the study of adsorption in BEEF-vdW (on RPBE's structures) gives ZrPt<sub>8</sub> (301) in I4/mmm a BEEF-vdW error estimate for E<sub>ads</sub>(H) of 0.07 eV, a BEEF-vdW error estimate for E<sub>ads</sub>(S) of 0.25 eV and a BEEF-vdW ensemble uncertainty in the adsorption energy difference between H and S of 0.23 eV.
the study of adsorption in BEEF-vdW (on RPBE's structures) gives the (0001) surface of HfTaBe4 in P6/mmm a BEEF-vdW error estimate for E<sub>ads</sub>(H) of 0.10 eV.
the study of adsorption in BEEF-vdW (on RPBE's structures) predicts that the (010) surface of Ca2DyPd3 in Cmmm has a BEEF-vdW error estimate for E<sub>ads</sub>(H) of 0.06 eV, a BEEF-vdW error estimate for E<sub>ads</sub>(S) of 0.16 eV and a BEEF-vdW ensemble uncertainty in the adsorption energy difference between H and S of 0.15 eV.
the study of adsorption in BEEF-vdW (on RPBE's structures) predicts that AlB2-type magnesium diboride (10-11) has a BEEF-vdW error estimate for E<sub>ads</sub>(H) of 0.08 eV.
the study of adsorption in BEEF-vdW (on RPBE's structures) gives Zr<sub>3</sub>ON (131) in C2/m (slab: large) a BEEF-vdW error estimate for E<sub>ads</sub>(H) of 0.12 eV.
the study of adsorption in BEEF-vdW (on RPBE's structures) predicts that NbSi (111) in Cmcm has a BEEF-vdW error estimate for E<sub>ads</sub>(H) of 0.07 eV, a BEEF-vdW error estimate for E<sub>ads</sub>(N) of 0.26 eV and a BEEF-vdW ensemble uncertainty in the adsorption energy difference between H and N of 0.26 eV.
the study of adsorption in BEEF-vdW (on RPBE's structures) predicts that Cr<sub>3</sub>GeC (130) in Cmcm has a BEEF-vdW error estimate for E<sub>ads</sub>(H) of 0.08 eV.
the study of adsorption in BEEF-vdW (on RPBE's structures) gives TaPd<sub>12</sub>In<sub>3</sub> (001) in P4/mmm a BEEF-vdW error estimate for E<sub>ads</sub>(H) of 0.13 eV, a BEEF-vdW error estimate for E<sub>ads</sub>(S) of 0.21 eV and a BEEF-vdW ensemble uncertainty in the adsorption energy difference between H and S of 0.13 eV.